HSE06 (partly with r²SCAN force constants) + T-matrix and Boltzmann transport predicts that a Co_C center in 3C-SiC (charge +1, Co relaxed off the site, like an interstitial beside a vacancy, no free-carrier scattering, 1e20 defects/cm³) (remark: the same calculation in r2SCAN missed its lab check on dopants that give free carriers; the defect's scattering is probably a little low; may not be converged in the phonon mesh; from a small supercell, whose images affect the defect strongly; rough, as a distortion around the defect is nearly unstable) has a reduction of the lattice thermal conductivity at 300 K of 71 % and an added thermal resistivity at 300 K of 4.5 m K/kW.